## Tl2MgSnTe4 (I-42m), temperature: 300, mass of: Tl, mass: 132.9
Boltzmann equation in PET-MAD, on a structure that the potential relaxed and DFT didn't, with Tl's mass set to 132.9 results
mean width of the phonons, as a share of their frequency, at 300 K by the Boltzmann equation in a learned potential, with one element's mass changed: 16.1 %